First-principles data

Crystal	Symmetry	Functional	Remark	Mixing energy relative to NbRuSi and NbCoSi in the P$\bar{6}$2m structure [meV/atom]
Nb$_3$CoRu$_2$Si$_3$ (niobium cobalt ruthenium silicide)	Amm2	mBEEF	doubtful: it includes the strain energy of another functional's geometry	4.080